Simulation summary

Calculations on strontium platinum zinc antimonide (SrPt4ZnSb) in R-3 with r²SCAN yield a maximum ρλ over the transport axes of 51.8 ×10⁻¹⁶ Ω m².
Calculations on intermetallic ScZr2Ag in Cm with r²SCAN yield a maximum ρλ over the transport axes of 29.0 ×10⁻¹⁶ Ω m².
Calculations on intermetallic ThIn in Pbcm with r²SCAN yield a maximum ρλ over the transport axes of 72.6 ×10⁻¹⁶ Ω m².
Calculations on calcium gold zinc nitride (Ca2AuZnN) in P21/m with r²SCAN yield a maximum ρλ over the transport axes of 69.6 ×10⁻¹⁶ Ω m².
With r²SCAN, we obtain for lanthanum copper germanide (LaCuGe) in P63/mmc a maximum ρλ over the transport axes of 151 ×10⁻¹⁶ Ω m².
With r²SCAN, we obtain for barium magnesium rhodium silicide (BaMgRhSi) in P4/nmm a maximum ρλ over the transport axes of 144 ×10⁻¹⁶ Ω m².
With r²SCAN, we obtain for intermetallic Cu3Au8Al2 in Cmmm a maximum ρλ over the transport axes of 11.5 ×10⁻¹⁶ Ω m².
Calculations on intermetallic V2ZnAl in P4/mmm with r²SCAN yield a maximum ρλ over the transport axes of 23.3 ×10⁻¹⁶ Ω m².